DFT results

crystal & symmetry & system & functional & remark & result \\
\hline
Si(100)-(2×1), with one Cl on each dimer atom & - & etch step (*Si)2(*SiCl)SiCl + HCl(g) → (*Si)(*SiCl)SiCl2 + *SiH (HCl breaking the Si-Si back bond; biaxially strained by -2%), 1.14 nm² cell & r2SCAN+rVV10 & this method missed its lab check on barriers; a higher saddle may lie on the way; a lower path may exist & activation barrier (from the adsorbed state) 1.85 eV; transition-state energy (relative to the separated reactants) 1.68 eV; reverse barrier 1.41 eV; overall barrier (largest rise from any state to a later one) 1.85 eV \\
CH$_4$/Pt(111), clean surface & - & coverage 0.94 per nm², intact & r2SCAN+rVV10 & - & shortest nonbonded distance from adsorbate H to surface Pt 2.90 Å; largest change in C-H bond length on adsorption 0.005 Å \\
hafnon (hafnium(IV) silicate) & - & As$_{\mathrm{O}}$ center & DFT-r2SCAN & - & distance from the As atom to its nearest neighbour, O (charge +5) 1.71 Å; displacement of the As atom from the lattice site (charge +5) 1.39 Å; distance from the As atom to its nearest neighbour, O (charge +3) 1.86 Å; displacement of the As atom from the lattice site (charge +3) 1.15 Å; distance from the As atom to its nearest neighbour, O (charge +2) 1.89 Å; displacement of the As atom from the lattice site (charge +2) 0.93 Å \\
metal–ferroelectric–metal stack (P4mm BaTiO$_3$ (001) film, NiAl (001) electrodes with Ni termination, short-circuited) & - & 17 cation planes thick, ending in BaO, CsCl-type NiAl strained to fit the film, abrupt single-domain model & PBEsol with a finer k-mesh on r2SCAN+rVV10 geometries & the same calculation in HSE06 missed its lab check & electron barrier (interface that the polarization points away from) 0.53 eV; electron barrier (interface that the polarization points toward) 0.34 eV; hole barrier (interface that the polarization points away from) 1.29 eV; hole barrier (interface that the polarization points toward) 1.48 eV \\
CaBe2Ge2 & P4/nmm & r2SCAN structure & PBEsol + Boltzmann transport with a constant mean free path & the same calculation in r2SCAN missed its lab check; so anisotropic that a polycrystal's value can lie far from the mean & ordinary weak-field Hall coefficient at 295 K (negative if electron-like) (field along a) 5.67 ×10⁻¹⁰ m³/C; ordinary weak-field Hall coefficient at 295 K (negative if electron-like) (field along c) 1.97 ×10⁻¹⁰ m³/C; ordinary weak-field Hall coefficient at 295 K (negative if electron-like) (averaged over directions) 4.44 ×10⁻¹⁰ m³/C \\
the reaction CHCHCHCHCHO* → CHCHCCHCHO* + H* on Ru(0001) & - & - & optB88-vdW//rev-vdW-DF2 & not checked against measurements & reaction energy (each species adsorbed separately) -0.23 eV \\
monoclinic HfO2 & P21/c & C on O's site next to N on O's site, charge 0, spin 1/2, on the O site with 4 Hf at a mean 2.20 Å and the O site with 3 Hf at a mean 2.08 Å, about C1 symmetry & DD-PBE0 on HSE06 geometries & this charge is never the stable one & net spin on all the C atoms 0.59 electrons; net spin on all the Hf atoms 0.12 electrons; net spin on all the N atoms 0.16 electrons; net spin on all the O atoms 0.14 electrons \\
Ta(CH$_3$O)$_2$* + H* → Ta(CH$_3$O)* + CH$_3$OH* on the N-terminated ε-TaN(10$\bar{1}$1) surface & - & - & r2SCAN+rVV10//rev-vdW-DF2 & this method puts whole depositions too far uphill & reaction energy (each species adsorbed separately) 1.88 eV \\
HCOOH on AlN(0001) terminated by a 3:1 mix of NH$_2$ and NH$_3$ on the top Al atoms & - & coverage 1.00 per nm², intact & RPBE-D3//r2SCAN+rVV10 & not checked against measurements; the slab has an unscreened polarization field; at best metastable, as a reacted form is lower in r2SCAN+rVV10 & adsorption energy (negative if bound) -0.57 eV \\
amorphous InGaZnO4 (cooled at 3 K/ps) & - & Ga atom (bonded to 5 O at 1.86 to 2.07 Å), defect-free, quenched sample 4 & HSE06 on r2SCAN geometries & such values missed their lab check; a learned potential made the glass & quadrupole coupling C_Q of ⁷¹Ga -18.9 MHz \\
monoclinic P21/c ZrO$_2$ with 12.5% cation-site Bi doping and 3.12% of O sites vacant for charge compensation & - & stress-free, one quasi-random Zr28Bi4O62 cell & r2SCAN+rVV10 & the monoclinic phase is strongly distorted & effective coordination number of Bi 5.2; mean bond length of Bi 2.259 Å; effective coordination number of Zr 6.4; mean bond length of Zr 2.133 Å; effective coordination number of O 3.3; mean bond length of O 2.145 Å \\
fcc calcium metal & No. 225 & r2SCAN structure & DFT-HSE06 & - & ballistic conductance per area (across the (001) plane) 0.602 ×10¹⁵ S/m²; ballistic conductance per area (across the (110) plane) 0.574 ×10¹⁵ S/m²; ballistic conductance per area (across the (111) plane) 0.567 ×10¹⁵ S/m² \\